Computed values

formula & symmetry & method & Ce local moment (Sm 4f moments not included) [Bohr magnetons] \\
\hline
Li4CeSm3S8 & R-3m & r²SCAN & 0.98 \\
K4CeSm3S8 (potassium cerium samarium sulfide) & #166 & r2SCAN+rVV10 & 0.99 \\
Cs4CeSm3S8 (cesium cerium samarium sulfide) & #166 & r2SCAN+rVV10 & 0.99 \\
SmCeO2Cl2 & #99 & r2SCAN+U & 0.94 \\